Calculations on WC-type molybdenum phosphide (biaxial ε$_{∥}$ = -3%, (0001) plane) with GGA-PBEsol yield a density of states within about 0.2 eV of the Fermi level of 0.350 states/eV per atom, a mean Fermi velocity of 6.845 10⁵ m/s, an energy relative to the unstrained cell of 32.72 meV/atom and a mean in-plane stress, positive in tension of -12.60 GPa.

Calculations on rubidium hexafluoroarsenate (RbAsF$_{6}$) in R$\bar{3}$ with LDA (remark: doubtful) yield a hole mass (harmonic mean over directions) of 7.620 m_e.